Computed values

When a missing Al atom in ordered Ga0.5Al0.5P (R3m, No. 160) (optimal growth conditions for forming the defect) is calculated with r²SCAN with HSE06 band edges, the formation energy (charge +3, Fermi level at VBM) is 1.26 eV, the formation energy (charge +2, Fermi level at VBM) is 2.15 eV, the formation energy (charge +1, Fermi level at VBM) is 2.60 eV, the formation energy (charge 0, Fermi level at VBM) is 3.98 eV, the formation energy (charge -2, Fermi level at VBM) is 5.85 eV and the formation energy (charge -3, Fermi level at VBM) is 7.43 eV.